Simulation summary

Q: What does r²SCAN+rVV10 give for Ba7B4Se13 [No. 15]?
A: The computed smallest direct gap is 2.38 eV.

Task: estimate the DFT-HSE06 result for VCoP [Pnma].
Answer: computed smallest direct gap 0.59 eV

Task: estimate the DFT-HSE06 result for Tl3PmBi2S6 [C2/m] (remark: 4f levels left out).
Answer: computed smallest direct gap 1.96 eV

Q: What does DFT-HSE06 give for LiAlS2 [Pna21]?
A: The computed smallest direct gap is 5.37 eV and the computed band gap including spin-orbit coupling is 5.31 eV.

Task: estimate the DFT-HSE06 result for Li5YO4 [No. 10].
Answer: computed smallest direct gap 5.94 eV and computed band gap including spin-orbit coupling 5.94 eV

Q: What does DFT-HSE06 give for BaCr2O4 [No. 59]?
A: The computed smallest direct gap is 4.12 eV.

Task: estimate the DFT-HSE06 result for Na2SiSe4 [C2/m].
Answer: computed smallest direct gap 2.08 eV and computed band gap including spin-orbit coupling 1.74 eV

Q: What does DFT-HSE06 give for BiSbSeBr [No. 166]?
A: The computed smallest direct gap is 0.53 eV and the computed band gap including spin-orbit coupling is 0.00 eV.